First-principles data

1. a-Ga-Zn-O (cation ratio Ga:Zn = 5:1), Ga atom (neighbours O at 1.90, 1.91, 1.95, 1.96 and 1.98 Å; nearest metal Ga at 2.81 Å; 2.91 Å from the defect) at an O vacancy holding one H (charge 0; as H on metal; the missing O was bonded to 3 Ga; nearest metals Ga at 1.5 Å, Ga at 2.9 Å, Ga at 3.1 Å, Ga at 3.2 Å and Ga at 3.3 Å): r2SCAN (remark: a learned potential made the glass; this form is never the stable one in HSE06) spin-up minus spin-down s-electron count in the atomic PAW sphere 0.005 electrons, p-electron spin moment of the atom within its PAW sphere 0.005 electrons, d-orbital spin population in the atom's PAW sphere 0.001 electrons
2. low-density amorphous InGaZnO₄ (5.24 g/cm³), In atom (neighbours O at 2.07, 2.08, 2.09, 2.24 and 2.25 Å; nearest metal Zn at 3.13 Å; 4.28 Å from the defect) at an O vacancy holding one H (charge 0; as H on metal; the missing O was bonded to 2 In and 2 Zn; nearest metals In at 2.0 Å, Zn at 2.2 Å, Zn at 2.2 Å, In at 2.2 Å and Ga at 2.7 Å): r2SCAN (remark: a learned potential made the glass; it may ionize in a larger cell; this form is never the stable one in HSE06) spin-up minus spin-down s-electron count in the atomic PAW sphere 0.006 electrons, p-electron spin moment of the atom within its PAW sphere 0.004 electrons, d-orbital spin population in the atom's PAW sphere 0.001 electrons
3. amorphous 1:1:4 indium-gallium-zinc oxide, O atom (neighbours Ga at 1.84 Å (which has 4 O), Ga at 1.85 Å (3 O), Zn at 1.95 Å (4 O); 2.91 Å from the defect) at an O vacancy with one H 2.5 Å away (charge 0; as H on metal; the missing O was bonded to 1 In, 1 Ga and 2 Zn; the metals nearest to the vacant site are Ga at 1.8 Å, Zn at 2.1 Å, In at 2.4 Å, Zn at 2.5 Å and Ga at 3.3 Å): LAK on r2SCAN geometries (remark: a learned potential made the glass; this form is never the stable one in HSE06) spin-up minus spin-down s-electron count in the atomic PAW sphere 0.003 electrons, p-electron spin moment of the atom within its PAW sphere 0.061 electrons
4. a-Ga-Zn-O (cation ratio Ga:Zn = 2:1), Ga atom (neighbours O at 1.83, 1.90, 2.00 and 2.00 Å; nearest metal Ga at 2.83 Å; 2.13 Å from the defect) at an O vacancy (charge +1; the missing O was bonded to 3 Ga; nearest metals Ga at 1.6 Å, Ga at 2.1 Å, Ga at 2.2 Å, Ga at 3.1 Å and Zn at 3.3 Å): HSE06 on r2SCAN geometries (remark: a learned potential made the glass; this form is never the stable one in HSE06) spin-up minus spin-down s-electron count in the atomic PAW sphere 0.015 electrons, p-electron spin moment of the atom within its PAW sphere 0.037 electrons, d-orbital spin population in the atom's PAW sphere 0.014 electrons